Crystal & Symmetry & Theory & N(E$_F$) [per eV per atom] \\
\hline
Pd$_6$SnSb$_2$ & P$\bar{6}$2m & DFT (r2SCAN) & 0.32 \\
Sr$_3$AgAl$_3$ & C2/m & DFT (r2SCAN) & 0.70 \\
Pd$_5$CuAs & P4/mmm & DFT (r2SCAN) & 0.41 \\
MgNi$_{14}$Cu & Amm2 & DFT (r2SCAN) & 1.03 \\
Ba3Pt2Ga2 & Immm & DFT (r2SCAN) & 0.58 \\
HfCoAl & P$\bar{6}$2m & DFT (r2SCAN) & 0.58 \\
CaPdAu$_2$Ga$_4$ & R$\bar{3}$m & DFT (r2SCAN) & 0.38 \\
Pd2Ag8Au & C2/m & DFT (r2SCAN) & 0.28 \\
Ni5AgGa4 & P4/mmm & DFT (r2SCAN) & 0.44 \\
CaY$_5$In$_3$ & P6$_3$/mcm & DFT (r2SCAN) & 0.39 \\
Y$_6$Mg$_5$Ga & Cmmm & DFT (r2SCAN) & 1.01 \\
TmCo3B2 & P6/mmm & DFT (r2SCAN) & 0.34 \\
YAg$_2$ & Imma & DFT (r2SCAN) & 0.66 \\
ZrCo$_3$P$_2$ & C2/m & DFT (r2SCAN) & 0.37 \\
La$_2$CoAuC & P4/mmm & DFT (r2SCAN) & 0.46 \\
CeBePuN3 & P21/m & DFT (r2SCAN) & 0.77 \\
La8Sn5S & I-4 & DFT (r2SCAN) & 0.65 \\
Sr$_2$Rh$_3$CuBi$_4$ & P$\bar{4}$m2 & r²SCAN+rVV10 & 0.61 \\
Li$_4$ScNp$_3$S$_8$ & R$\bar{3}$m & DFT (r2SCAN) & 0.010 \\
Ca$_6$Mg$_2$Rh & Fm$\bar{3}$m & DFT (r2SCAN) & 0.72 \\
TiH$_2$Te$_2$ & C2/m & r²SCAN+rVV10 & 0.27 \\
W$_3$PdB$_3$ & Cmcm & DFT (r2SCAN) & 0.28 \\
Cs$_3$In$_2$Br$_7$ & I4/mmm & r²SCAN+rVV10 & 0.17 \\
Pt3Zn2Al & P-3m1 & DFT (r2SCAN) & 0.39 \\
Au$_6$In$_5$ & Cmmm & DFT (r2SCAN) & 0.34 \\
Ta$_2$Ni$_9$Al & P4/mmm & DFT (r2SCAN) & 0.62 \\
USc$_{3}$K$_{4}$S$_{8}$ & R$\bar{3}$m & DFT (r2SCAN) & 0.083 \\
U$_2$Rh$_2$In & P4/mbm & DFT (r2SCAN) & 0.92 \\
diindium tritelluride & P$\bar{3}$m1 & r²SCAN+rVV10 & 0.37 \\
La$_6$As$_2$TeS$_3$ & C2/m & r²SCAN+rVV10 & 0.41 \\
Pd$_5$PtAu$_6$ & Immm & DFT (r2SCAN) & 0.48 \\
Ca4AsP2 & I-42d & DFT (r2SCAN) & 0.77 \\